Simulation summary

ClF3 on dehydrated amorphous SiO2 with strained, exposed Si and 1.4 free OH/nm², non-dissociative adsorption, θ = 0.69 nm⁻²; r2SCAN+rVV10 (remark: one small patch, and a learned potential made the glass; the surface is metastable, as it has a lower form; at best metastable, as a reacted form is lower in r2SCAN+rVV10); surface deformation energy: 0.04 eV; adsorbate deformation energy: 0.03 eV; interaction energy (E_int) of the distorted fragments, adsorbate and surface: -0.74 eV; dispersion component of the adsorption energy from the nonlocal correlation functional: -0.33 eV; change in zero-point vibrational energy on adsorption: 0.03 eV; maximum adsorbate vibrational wavenumber (harmonic approximation): 719 cm^-1
SiMe3(NHSiMe3) adsorbed on Si(111), with one H on each top Si atom, non-dissociative adsorption, θ = 0.87 nm⁻²; r2SCAN+rVV10; surface deformation energy: 0.01 eV; adsorbate deformation energy: 0.01 eV; interaction energy (E_int) of the distorted fragments, adsorbate and surface: -0.40 eV; dispersion component of the adsorption energy from the nonlocal correlation functional: -0.36 eV
bis(1-dimethylamino-2-propoxo)copper adsorbed on hydroxylated α-Al2O3(0001), with 15.3 bridging OH per nm², non-dissociative adsorption, θ = 0.73 nm⁻²; r2SCAN+rVV10; surface deformation energy: 0.36 eV; adsorbate deformation energy: 0.57 eV; interaction energy (E_int) of the distorted fragments, adsorbate and surface: -2.41 eV; dispersion component of the adsorption energy from the nonlocal correlation functional: -0.88 eV